Crystal; Symmetry; Functional; Computed minimum direct band gap [eV]
Al4Sb3As; R3m; DFT (PBEsol); 0.385